Calculated properties

- HfO$_2$ in the antipolar Pbca structure with a cation-site Ce doping level of 6.25%, clamped to the polar phase's (001) plane at +2% biaxial strain, in its own lowest orientation, one quasi-random Hf30Ce2O64 cell: DFT-r2SCAN (remark: not checked against measurements) shortest cell edge in the pseudocubic setting 4.960 Å, second-longest pseudocubic lattice parameter 5.159 Å, maximum pseudocubic lattice parameter 5.374 Å